We ran r2SCAN meta-GGA on monoclinic Ca4Au5Sn3 (space group Cm, #8) and found that its volume is 23.7 Å³ per atom.
When orthorhombic PtSiAs (space group Pbca, #61) is calculated with r2SCAN meta-GGA, the volume is 17.2 Å³ per atom.
When MnGe2 (space group I4/mcm) is calculated with r2SCAN meta-GGA, the volume is 15.2 Å³ per atom.
We ran r2SCAN+rVV10 on hexagonal Ra2Zn2Sb2O (space group P63/mmc, #194) and found that its volume is 27.6 Å³ per atom.
When rhombohedral Cs3Sc3ZrTe8 (space group R-3m, #166) is calculated with r2SCAN+rVV10, the volume is 36.9 Å³ per atom.
We ran r2SCAN meta-GGA on hexagonal LaNi3Zn2 (space group P6/mmm, #191) and found that its volume is 15.2 Å³ per atom.
When trigonal CsKNaSb (space group P-3m1, #164) is calculated with r2SCAN+rVV10, the volume is 40.6 Å³ per atom.
We ran r2SCAN meta-GGA on tetragonal Li14MgSi4 (space group I-42d, #122) and found that its volume is 15.9 Å³ per atom.